* α-cristobalite SiO2(101) surface with 4.9 single silanol groups per nm², band of the N-C stretch of CH3 bonded to N (mixed with the N-C stretch of CH2 bonded to C and N; the higher in wavenumber of 2 such; one mode per cell) at the reacting site after the step O-H* + Hf(NEtMe)4 → O-Hf(NEtMe)3* + HNEtMe, computational cell 1.6 nm² in area: r²SCAN+rVV10 (remark: the product may have lower forms) average bond length for the stretching mode 1.451 Å, bond-projected interatomic force constant in Cartesian coordinates 20.0 eV/Å², participation of the named motion in the band 48 %